* cubic Y2O3, F on the O site (FO), ground-state configuration in each charge state: HSE06 (remark: not checked against measurements) change in formation energy at a hydrostatic volume change of -1.5% (charge -1, Fermi level at the valence band top) 86 meV, change in formation energy at a hydrostatic volume change of +1.5% (charge -1, Fermi level at the valence band top) -87 meV, change in formation energy at -2% biaxial strain in the (001) plane in the most favourable orientation (charge -1, Fermi level at the valence band top) 81 meV, change in formation energy at +2% biaxial strain in the (001) plane in the most favourable orientation (charge -1, Fermi level at the valence band top) -182 meV, change in formation energy at -1% strain under uniaxial stress along [110] in the most favourable orientation (charge -1, Fermi level at the valence band top) 9 meV, change in formation energy at +1% strain under uniaxial stress along [110] in the most favourable orientation (charge -1, Fermi level at the valence band top) -38 meV
* Ti-doped orthorhombic Pbcn HfO2 with 25% of cation sites doped, fully relaxed, single Hf24Ti8O64 SQS: LDA (remark: not checked against measurements) energy relative to the polar Pca21 phase 45.1 meV per formula unit
* gas-phase reaction WO2F2 + H2 → WO2HF + HF: PBE0-D3(BJ) magnitude of the transition state's imaginary frequency 879 cm-1, H-H distance in the transition state (breaking bond) 1.035 Å, W-F distance in the transition state (breaking bond) 2.132 Å, F-H distance in the transition state (forming bond) 1.157 Å, W-H distance in the transition state (forming bond) 1.867 Å
* Si dangling bond (backed by one Ge, one O and one Si) near the interface of HfO2/SiO2 on Si0.75Ge0.25(001) strained to Si, 0.6 Å into the Si0.75Ge0.25 from interface 1, the upper (001) face of Si0.75Ge0.25 against SiO2, total charge 0, reaction: Si-H + NH3 → Si-NH2 + H2: RPBE + transition-state theory with a kT/h prefactor (remark: one path at one site in one model; an end point may not be fully relaxed; not checked against measurements) log10 of the zero-point-corrected forward rate per second (at 125 °C) -33.2, log10 of the zero-point-corrected forward rate per second (at 400 °C) -14.1
* gas-phase reaction Ti(NH2)2(NMe2)2 → Ti(NH2)(NMe2)2 + NH2: a collision-limit estimate on PBE0-D3(BJ) (remark: not checked against measurements) log10 of an upper bound on the high-pressure rate constant in s⁻¹ (200 °C) -20.8, log10 of an upper bound on the high-pressure rate constant in s⁻¹ (300 °C) -14.0, log10 of an upper bound on the high-pressure rate constant in s⁻¹ (400 °C) -9.2
* the aqueous oxidation of the Si-Ge bond of Si(GeH3)(OH)2-GeH3 (a cluster model of SiGe) by H2O2 with F⁻, 3 further explicit waters, etchant at 1 mol/L, its parts already together, multistep oxidation: LC-ωPBE-D3(BJ)/SMD//B3LYP-D4 (remark: this method missed its lab check; the change with temperature is unreliable; ωB97M-V's barriers for Ge and SiGe are far above those from measured etch rates) log10 of the Eyring rate per bond in s⁻¹ (80 °C, 1 mol/L of preassociated etchant) -2.0
* an O vacancy with added N near the interface of amorphous HfO2 on amorphous In3GaZn2O8, 0.1 Å into the amorphous HfO2 from interface 1: r2SCAN (remark: one site in one model; shallow levels aren't counted; includes a wider rearrangement of the stack) stable charge with the Fermi level at the VBM of amorphous In3GaZn2O8 4 e, stable charge with the Fermi level at the CBM of amorphous In3GaZn2O8 -1 e
* Cl_O defect in a-In-Ga-Zn-O with a cation ratio of In:Ga:Zn = 10:1:1, charge +1, as a chloride ion, with Cl bonded to Zn at 2.39 Å, In at 2.49 Å, In at 2.66 Å: r2SCAN (remark: a learned potential made the glass) highest harmonic wavenumber of the defect's atoms, with the host held 301 cm-1, Bader charge of that Cl -0.66 e
* monoclinic (P21/c) HfO2 with Ta on 12.5% of the cation sites and compensating vacancies on 3.12% of the cation sites, stress-free, one quasi-random Hf27Ta4O64 cell: r²SCAN+rVV10 (remark: not checked against measurements) theoretical band gap (counting any defect levels) 4.07 eV
* reaction Co(iPr-amd)2* → Co(CH3CH(CH3)NC(CH2)NCH(CH3)CH3)(iPr-amd)* + H* on Si-terminated CoSi2(111), iPr-amd: N,N'-diisopropylacetamidinate: r²SCAN+rVV10//rev-vdW-DF2 (remark: the same calculation in rev-vdW-DF2 missed its lab check; may be bound too weakly, as this method favours another spin) activation barrier from the adsorbed reactant 0.89 eV, energy of the transition state relative to the gas-phase reactant -1.83 eV
* NiSi (Pnma), Ag migration by the vacancy mechanism, on Si's site, paired with a vacancy of Si, axes b < a < c: optB86b-vdW on r²SCAN geometries (remark: the same calculation in r2SCAN missed its lab check; an upper bound) activation energy of diffusion at a fixed vacancy concentration 1.41 eV
* the gas-phase reaction PH2(SiMe3) → PH2 + SiMe3: r²SCAN-D4//PBE0-D3(BJ) bond dissociation enthalpy at 298 K 296.0 kJ/mol
* AlHI2 surface species on an Al3Ti(110) slab with aluminum termination: optB88-vdW//rev-vdW-DF2 (remark: the same calculation in rev-vdW-DF2 missed its lab check on binding energies) harmonic free energy of adsorption at 10 Pa (200 °C) -0.90 eV, harmonic free energy of adsorption at 10 Pa (300 °C) -0.63 eV, harmonic free energy of adsorption at 10 Pa (400 °C) -0.36 eV
* C2H4 adsorbed on Cu(111): rev-vdW-DF2 (remark: this method missed its lab check on binding energies) harmonic free energy of adsorption at 10 Pa (200 °C) 0.70 eV, harmonic free energy of adsorption at 10 Pa (300 °C) 0.92 eV, harmonic free energy of adsorption at 10 Pa (400 °C) 1.14 eV
* O vacancy near the interface between amorphous HfO2 and monolayer WSe2, HfO2 on top, at a depth of 4.2 Å in amorphous HfO2 from interface 2, 3-fold coordinated by Hf: HISS (remark: one site in one model; shallow levels aren't counted; a nearby site is lower; a lower state of another sort isn't counted; a lower structure may be missing) stable charge across the gap of monolayer WSe2 2 e
* 3C-SiC:Bi (F-43m, 1.56% of C sites, [Bi] = 7.6×10²⁰ cm⁻³), periodically repeated neutral dopants, lattice constants fixed at the undoped r2SCAN values, no SOC: HSE06 on r²SCAN geometries (remark: not checked against measurements) band velocity relative to the undoped band's (corrected for the array's band folding, at the Fermi surface) 1.04, spectral weight kept by the unfolded band (at the Fermi surface) 77 %, share of the band on Bi (at the Fermi surface) 3.9 %, share of the band on the replaced atom before doping (at the Fermi surface) 0.4 %